{"formula": "hexagonal BN", "case": "Na replacing B", "xc": "r2SCAN+rVV10", "distance from the Na atom to its nearest neighbour, N (charge -1) [Å]": 2.24, "displacement of the Na atom from the lattice site (charge -1) [Å]": 1.23, "distance from the Na atom to its nearest neighbour, N (charge -2) [Å]": 2.16, "displacement of the Na atom from the lattice site (charge -2) [Å]": 1.02}